Simulation summary

Calculations on a substitutional yttrium impurity at the niobium site in cubic triniobium tin (1/24 substitution) with MS-B86bl yield a DOS within ~0.4 eV of EF of 1.091 states/eV per atom. Calculations on MoNb₄W₅ (110) (space group P4/mmm) (9.0 Å thick film) with SevenNet-l3i5 (machine-learned potential) yield a specific surface energy of 2.82 J/m2. With HSE06, we obtain for Be substituting for Sn in Ta3Sn (space group Pm-3n) (1 in 8) a DOS within ~0.4 eV of EF of 0.796 states/eV per atom. With PBEsol, we obtain for Fr₄Mg₂S₃Se (space group Cm) an enthalpy of formation of -1.24 eV atom⁻¹. Calculations on C₂O₆SrZn (space group R3̄) with HSE06 yield an enthalpy of formation of -1.94 eV atom⁻¹. Calculations on the (10-10) surface of FeGa2Al6 (space group P-62m) (18.2 Å film) with r²SCAN yield a magnetic moment of 0.09 μB per atom. Calculations on W2IrPt (space group P4/mmm) with PBEsol yield a lowest optical phonon frequency at Γ (imaginary shown as negative) of 99.50 cm^-1. With HSE06, we obtain for the (110) surface of NaBaHgBi (space group F-43m) (11.3 Å film) a specific surface energy of 0.35 J/m2. With PBEsol, we obtain for AgH₄K₂Tl (space group Imm2) an effective mass of electrons of 0.42 m_e. Calculations on a neutral Zr vacancy (site 2 of 2) in Zr3TiN4 (space group P-1) (32-atom cell, from the pure elements) with r²SCAN yield a formation enthalpy of 2.37 eV. Calculations on CdNa₂STe (space group P3m1) with PET-OMat-S (machine-learned potential) yield a Voigt–Reuss–Hill shear modulus of 11.83 GPa, a Young's modulus (Voigt–Reuss–Hill average) of 30.69 GPa, a c11 of 50.27 GPa, a c12 of 24.78 GPa, a c13 of 14.05 GPa and a c33 of 31.42 GPa. With HSE06, we obtain for a neutral niobium vacancy in Al₅Co₄Nb (space group P4/mmm) (40-atom host supercell, chemical potentials taken from the elemental phases) (remark: doubtful: it includes the strain energy of another functional's geometry) a formation enthalpy of 1.79 eV. Calculations on a substitutional nitrogen impurity at the oxygen site (site 1 of 3) in lead metastannate (space group C2/c) (1/24 substitution) with r²SCAN yield a net spin magnetic moment per cell of 1 μ_B and a largest local magnetic moment (spin contribution) of 0.629 μ_B. Calculations on neutral argon at an interstitial site in BK₃P₂ (space group C2/c) (24-atom host supercell, chemical potentials taken from the elemental phases) with r²SCAN yield a formation enthalpy of 1.09 eV. Calculations on InMgNi₂ (space group P6₃/mmc) with PBEsol yield a calculated band-gap energy of 0.00 eV. Calculations on Ga6AsP5 (space group R3) with B1WC yield a calculated band-gap energy of 2.07 eV. Calculations on an isolated sheet of Nb₂PtS₆ (space group C2/m) (1 layer thick) with r2SCAN+D3(BJ) yield an average nearest-neighbor distance of 2.398 angstrom, a vertical distance between the top and bottom atoms of 3.644 angstrom, a cell parameter a of 3.275 angstrom and a b-axis length of 18.10 angstrom. With LDA, we obtain for neutral zinc on the magnesium site (next to 1 S and 3 Te) in Mg₂STe₆Zn₅ (space group R3m) (42-atom host supercell, chemical potentials taken from the elemental phases) (remark: doubtful: it includes the strain energy of another functional's geometry) a formation enthalpy of 0.85 eV. With vdW-DF3-opt1, we obtain for PSr₂ (112̄0) (space group R3̄m) (11.1 Å thick film) a vacuum work function of 2.79 eV. With r²SCAN, we obtain for a substitutional lead impurity at the aluminum site (next to 6 Al, 2 Cu, 4 Ni and 2 Pt) in Al₆Cu₃Ni₂Pt (space group Fmm2) (1/12 substitution) a DOS within ~0.4 eV of EF of 0.240 states/eV per atom. Calculations on Cu₂HgS₂Se₂Si (110) (space group Fmm2) (8.3 Å thick film) with r²SCAN yield an average nearest-neighbor distance of 2.282 angstrom, an extent of the slab's atomic coordinates along the surface normal of 8.109 angstrom and a minimum nearest-neighbour distance of 2.054 angstrom. With PBEsol, we obtain for the (10-10) surface of Sc3Zn4Si2 (space group P-62m) (22.2 Å film) a DOS within ~0.2 eV of EF of 0.380 states/eV per atom. With r²SCAN, we obtain for a neutral Ti vacancy in Ti6Ni7Al16 (space group Fm-3m) (29-atom cell, from the pure elements) a formation enthalpy of 2.80 eV. Calculations on Pb₈Se₅Te₃ (space group R3̄m) with HSE06 yield a calculated widest gap in the density of states around EF of 0.922 eV and a calculated energy gap between occupied and unoccupied states of 0.922 eV. With PBEsol, we obtain for Al₃Co₂Rh (110) (space group P4/mmm) (8.2 Å thick film) a specific surface energy of 2.29 J/m2. With PET-OMat-S (machine-learned potential), we obtain for Cl₅Cs₂Ni (100) (space group I4mm) (7.2 Å thick film) a specific surface energy of 0.09 J/m2. With PET-MAD-S 1.6+D3(BJ) (machine-learned potential), we obtain for At₂BrCl₅ (space group Cm) a Voigt–Reuss–Hill shear modulus of 5.65 GPa, a Young's modulus (Voigt–Reuss–Hill average) of 14.68 GPa, a highest Gamma-point phonon wavenumber of the calculated cell of 297.2 cm^-1, an E_mix (ref. AtCl₃ and AtBr₃, both Cmc21) of 5.272 meV/atom and a VRH Poisson's ratio of 0.300. Calculations on a neutral vanadium vacancy in C₂Ti₂V (space group C2/m) (30-atom host supercell, chemical potentials taken from the elemental phases) with PET-OMat-S (machine-learned potential) yield a formation enthalpy of 3.62 eV. With r²SCAN, we obtain for BaGa₅IrRh (space group C2/m) a density ρ of 8.033 g/cm3, an average nearest-neighbor distance of 2.566 angstrom, a cell parameter a of 11.53 angstrom, a b-axis length of 7.128 angstrom, a c-axis lattice parameter of 8.449 angstrom and a conventional unit cell angle β of 111.5 deg. Calculations on the (001) surface of Ta8Pt (space group Fmmm) (20.5 Å film) with HSE06 (remark: doubtful: it includes the strain energy of another functional's geometry) yield a specific surface energy of 3.05 J/m2. With PBEsol, we obtain for AgAl₅ (space group P3m1) a DOS within ~0.4 eV of EF of 0.373 states/eV per atom. With r²SCAN, we obtain for the (110) surface of half-Heusler HfRhAs (space group F-43m) (12.7 Å film) a specific surface energy of 1.85 J/m2.